Calculated properties

Within DFT-r2SCAN, rhombohedral F₆TiTl₂ (R3̄m) is found to have a net moment of 0.00 μB per atom.

Ir7N2 (P-3m1) was studied in r2SCAN+rVV10, where its net moment equals 0.00 μB per atom.